DFT results

Within PBE, Ti<sub>3</sub>TaC<sub>4</sub> in I4/mmm is found to have a net magnetic moment μ of 0.00 μ_B/atom.
K5V12O6F17 in P4/mmm was studied in r2SCAN+U, where its net magnetic moment μ equals 0.00 μ_B/atom.
wurtz-stannite Cu<sub>2</sub>HgSiS<sub>4</sub> was studied in r2SCAN, where its net magnetic moment μ equals 0.00 μ_B/atom.
Within r2SCAN, MgIn<sub>2</sub>SiP<sub>4</sub> in Pc is found to have a net magnetic moment μ of 0.00 μ_B/atom.
Gd<sub>8</sub>MgZn in P4/mmm was studied in PBE, where its net magnetic moment μ equals 3.00 μ_B/atom.
Within r2SCAN+U, Ba<sub>2</sub>NdFeO<sub>5</sub> in Ima2 (remark: 4f moments left out) is found to have a net magnetic moment μ of 0.00 μ_B/atom.
Within r2SCAN, copper(III) fluoride (CuF<sub>3</sub>) in R-3c is found to have a net magnetic moment μ of 0.00 μ_B/atom.
HfMoB2 in Amm2 was studied in r2SCAN, where its net magnetic moment μ equals 0.00 μ_B/atom.
Th<sub>5</sub>Ge<sub>3</sub>B in P6<sub>3</sub>/mcm was studied in r2SCAN, where its net magnetic moment μ equals 0.00 μ_B/atom.
Within r2SCAN+rVV10, LaNd2Ta3O12 in Cmc21 (remark: 4f moments left out) is found to have a net magnetic moment μ of 0.00 μ_B/atom.
CaLa<sub>3</sub>V<sub>4</sub>O<sub>12</sub> in Pm was studied in r2SCAN, where its net magnetic moment μ equals 0.00 μ_B/atom.
BaSrScAlTe<sub>5</sub> in Cmc2<sub>1</sub> was studied in r2SCAN, where its net magnetic moment μ equals 0.00 μ_B/atom.
LuAcS3 in Cmcm was studied in r2SCAN+rVV10, where its net magnetic moment μ equals 0.00 μ_B/atom.
Within r2SCAN, KB<sub>2</sub>H<sub>7</sub> in Pbca is found to have a net magnetic moment μ of 0.00 μ_B/atom.
Within r2SCAN, YbSbO<sub>4</sub> in I4<sub>1</sub>/amd is found to have a net magnetic moment μ of 0.17 μ_B/atom.
Within r2SCAN+rVV10, CsFe<sub>2</sub>P<sub>2</sub> in I4/mmm is found to have a net magnetic moment μ of 0.00 μ_B/atom.
Within HSE06+D3, PtBrCl in P-1 is found to have a net magnetic moment μ of 0.00 μ_B/atom.
Ba<sub>2</sub>LuBiO<sub>6</sub> in I4/m was studied in r2SCAN, where its net magnetic moment μ equals 0.00 μ_B/atom.
Li<sub>3</sub>SrTaO<sub>5</sub> in P-1 was studied in r2SCAN, where its net magnetic moment μ equals 0.00 μ_B/atom.
Within r2SCAN+rVV10, La<sub>6</sub>NiBr<sub>10</sub> in P-1 is found to have a net magnetic moment μ of 0.00 μ_B/atom.
cesium aluminum molybdate (CsAlMo<sub>2</sub>O<sub>8</sub>) in P-3m1 was studied in r2SCAN+U, where its net magnetic moment μ equals 0.00 μ_B/atom.
Hg<sub>2</sub>SnSe<sub>4</sub> in I-4 was studied in r2SCAN+rVV10, where its net magnetic moment μ equals 0.00 μ_B/atom.
Nb<sub>5</sub>Si<sub>3</sub>B in P6<sub>3</sub>/mcm was studied in r2SCAN, where its net magnetic moment μ equals 0.00 μ_B/atom.
Within PBE, NaBa<sub>2</sub>CuO<sub>3</sub> in P4/mmm is found to have a net magnetic moment μ of 0.00 μ_B/atom.